Simulation summary

According to DFT-r2SCAN, a 2D sheet of titanium(IV) sulfide (TiS2) has an ionization potential (IP) of 6.10 eV.
At the DFT-r2SCAN level, Cs4Pb2Cl4IBr3 (space group Amm2) shows a computed lowest direct band-gap energy E_dir of 2.932 eV.
At the DFT-r2SCAN level, Al4Zr2C5 (space group R-3m) shows a unit-cell parameter a of 3.341 Å, a c-axis lattice parameter of 41.00 Å, a density of 4.405 g/cm³, an average nearest-neighbor distance of 2.090 Å, a shortest Zr nearest-neighbour distance of 2.360 Å and a maximum distance from Zr to its first-shell neighbors of 2.383 Å.
According to DFT-HSE06, W2CoRh (space group P1) has an average DOS within approximately ±0.4 eV of the Fermi level of 0.641 states/eV per atom.
At the DFT-r2SCAN level, UIrSi (space group Pnma) (+1% biaxial strain in the (001) plane) shows a net spin moment of 0.62 μ_B/atom.
According to MACE-MPA-0 (machine-learned potential), RbCdSbCl6 (space group P312) has a bulk modulus of 11 GPa.
At the DFT-r2SCAN level, ordered Sr0.5Ca0.5IrIn4 (space group Pmm2) shows an average DOS within approximately ±0.4 eV of the Fermi level of 0.266 states/eV per atom.
According to SevenNet-0 (machine-learned potential), BaMgCu2P2 (space group P-3m1) ((10-10)-plane biaxial strain: +1.5%) has an average volume per atom of 19.3 Å^3/atom.
At the PET-MAD-S 1.6 (machine-learned potential) level, SrLiBi (space group P-6m2) shows a bulk modulus of 29 GPa.
At the DFT-HSE06 level, In3TiSn2O6 (space group C2/m) (C2/m site ordering, fraction of unlike pairs = 67%) shows a net spin moment of 0.09 μ_B/atom.
According to DFT-r2SCAN, sodium hexafluorochromate(III) (Na3CrF6) (space group P-31c) (remark: without LO-TO splitting) has an ω_max(Γ) of 609 1/cm.
At the N12 level, ordered Mg0.5Zn0.5S0.5Se0.5 (space group Pm) ((001)-plane biaxial strain: -1.6%) shows an average high-frequency dielectric constant of 5.129 and a polarization-averaged long-wavelength refractive index of 2.265.
According to DFT-r2SCAN, FeIr2Co (space group Pmmn) (+2% biaxial strain in the (001) plane, other dimensions held) has a net spin moment of 1.07 μ_B/atom.
According to optPBE-vdW, A15 Mo3Pt (space group Pm-3n) (remark: doubtful) has an average DOS within approximately ±0.2 eV of the Fermi level of 0.945 states/eV per atom.
According to EAM (force field), W2CoAg (space group Pmm2) (8 GPa) has an average volume per atom of 15.3 Å^3/atom.
At the DFT-r2SCAN level, Al3In2P2Sb3 (space group Cm) (on the lattice of Al3In2As2Sb3) shows a conduction-band effective mass of 0.09 m₀.